According to r²SCAN + Boltzmann transport with a constant relaxation time, C14 Ir2Mg (r2SCAN lattice parameters and atomic positions) (remark: this method missed its lab check on Hall coefficients for a constant mean free path) has an ordinary RH (B ∥ a, B → 0, 295 K) of 1.92 ×10⁻¹⁰ m³/C, a weak-field ordinary Hall constant at 295 K for a c-axis field (positive if hole-like) of 5.12 ×10⁻¹⁰ m³/C and an orientationally averaged weak-field ordinary Hall coefficient at 295 K of 2.99 ×10⁻¹⁰ m³/C. According to r²SCAN with spin–orbit coupling + Boltzmann transport with a constant relaxation time, 1T-RhTe2 (r2SCAN lattice parameters and atomic positions) (remark: the same calculation in r2SCAN missed its lab check on Hall coefficients for a constant mean free path; without dispersion, so weakly bound layers or chains may lie too far apart) has an ordinary RH (B ∥ a, B → 0, 295 K) of -0.190 ×10⁻¹⁰ m³/C, a weak-field ordinary Hall constant at 295 K for a c-axis field (positive if hole-like) of 0.728 ×10⁻¹⁰ m³/C and an orientationally averaged weak-field ordinary Hall coefficient at 295 K of 0.116 ×10⁻¹⁰ m³/C. According to LAK + Boltzmann transport with a constant relaxation time, Ti3AlN (Pm-3m) (r2SCAN structure) (remark: the same calculation in r2SCAN missed its lab check on Hall coefficients for a constant mean free path; the lattice has imaginary phonons at 295 K in one or more functionals) has an ordinary RH (295 K, B → 0) of 6.63 ×10⁻¹⁰ m³/C. At the r²SCAN + Boltzmann transport with a constant relaxation time level, Li2Pt (P6/mmm) (r2SCAN structure) (remark: this method missed its lab check on Hall coefficients for a constant mean free path; the lattice has imaginary phonons at 295 K in one or more functionals; a component's sign depends on the scattering that is assumed; so anisotropic that a polycrystal's value can lie far from the mean) shows an ordinary RH (B ∥ a, B → 0, 295 K) of -1.23 ×10⁻¹⁰ m³/C, a weak-field ordinary Hall constant at 295 K for a c-axis field (positive if hole-like) of 0.510 ×10⁻¹⁰ m³/C and an orientationally averaged weak-field ordinary Hall coefficient at 295 K of -0.652 ×10⁻¹⁰ m³/C. According to r²SCAN + Boltzmann transport with a constant relaxation time, 1T-HfTe2 (P-3m1) (r2SCAN structure) (remark: this method missed its lab check on Hall coefficients for a constant mean free path; without dispersion, so weakly bound layers or chains may lie too far apart; its Fermi surface is small, so slight doping could change this greatly; it has a gap, or nearly one, in some functional, so may be no metal; the lattice has imaginary phonons at 295 K in one or more functionals; the mean Hall coefficient's sign depends on the scattering that is assumed; so anisotropic that a polycrystal's value can lie far from the mean) has an ordinary RH (B ∥ a, B → 0, 295 K) of -99.8 ×10⁻¹⁰ m³/C, a weak-field ordinary Hall constant at 295 K for a c-axis field (positive if hole-like) of 569 ×10⁻¹⁰ m³/C and an orientationally averaged weak-field ordinary Hall coefficient at 295 K of 123 ×10⁻¹⁰ m³/C. At the PBEsol + Boltzmann transport with a constant mean free path level, Cu3Au-type Ir3Zr (r2SCAN lattice parameters and atomic positions) (remark: the same calculation in r2SCAN missed its lab check) shows an ordinary RH (295 K, B → 0) of 1.65 ×10⁻¹⁰ m³/C. According to PBEsol + Boltzmann transport with a constant mean free path, orthorhombic lutetium ruthenium boride (LuRuB4) (Pbam, no. 55) (after r2SCAN structural relaxation, unit cell with c < a < b) (remark: the same calculation in r2SCAN missed its lab check) has an ordinary RH (B ∥ a, B → 0, 295 K) of -6.01 ×10⁻¹⁰ m³/C, an initial slope dρ_H/dB of the ordinary Hall resistivity for B ∥ b at 295 K (negative if electron-like) of -7.33 ×10⁻¹⁰ m³/C, a weak-field ordinary Hall constant at 295 K for a c-axis field (positive if hole-like) of -7.59 ×10⁻¹⁰ m³/C and an orientationally averaged weak-field ordinary Hall coefficient at 295 K of -6.98 ×10⁻¹⁰ m³/C. According to LAK + Boltzmann transport with a constant relaxation time, cubic lanthanum iron phosphide (LaFe4P12) (Im-3, no. 204) (r2SCAN lattice parameters and atomic positions) (remark: the same calculation in r2SCAN missed its lab check on Hall coefficients for a constant mean free path) has an ordinary RH (295 K, B → 0) of 11.8 ×10⁻¹⁰ m³/C. According to LAK + Boltzmann transport with a constant mean free path, hexagonal lanthanum gold germanide (LaAuGe) (P63mc, no. 186) (r2SCAN lattice parameters and atomic positions) (remark: the same calculation in r2SCAN missed its lab check; the mean Hall coefficient's sign depends on the scattering that is assumed; so anisotropic that a polycrystal's value can lie far from the mean) has an ordinary RH (B ∥ a, B → 0, 295 K) of -15.7 ×10⁻¹⁰ m³/C, a weak-field ordinary Hall constant at 295 K for a c-axis field (positive if hole-like) of -2.19 ×10⁻¹⁰ m³/C and an orientationally averaged weak-field ordinary Hall coefficient at 295 K of -11.2 ×10⁻¹⁰ m³/C. According to r²SCAN with spin–orbit coupling + Boltzmann transport with a constant mean free path, MgZn2-type Re2Y (r2SCAN lattice parameters and atomic positions) (remark: the same calculation in r2SCAN missed its lab check; the mean Hall coefficient's sign depends on the scattering that is assumed) has an ordinary RH (B ∥ a, B → 0, 295 K) of 0.163 ×10⁻¹⁰ m³/C, a weak-field ordinary Hall constant at 295 K for a c-axis field (positive if hole-like) of 0.971 ×10⁻¹⁰ m³/C and an orientationally averaged weak-field ordinary Hall coefficient at 295 K of 0.432 ×10⁻¹⁰ m³/C. According to LAK + Boltzmann transport with a constant relaxation time, cubic Au4Al intermetallic (P213, no. 198) (r2SCAN lattice parameters and atomic positions) (remark: the same calculation in r2SCAN missed its lab check on Hall coefficients for a constant mean free path; the mean Hall coefficient's sign depends on the scattering that is assumed) has an ordinary RH (295 K, B → 0) of -3.15 ×10⁻¹⁰ m³/C. At the PBEsol + Boltzmann transport with a constant mean free path level, LuPdIn (P-62m) (r2SCAN structure) (remark: the same calculation in r2SCAN missed its lab check; the mean Hall coefficient's sign depends on the scattering that is assumed; so anisotropic that a polycrystal's value can lie far from the mean) shows an ordinary RH (B ∥ a, B → 0, 295 K) of 1.59 ×10⁻¹⁰ m³/C, a weak-field ordinary Hall constant at 295 K for a c-axis field (positive if hole-like) of -4.19 ×10⁻¹⁰ m³/C and an orientationally averaged weak-field ordinary Hall coefficient at 295 K of -0.336 ×10⁻¹⁰ m³/C.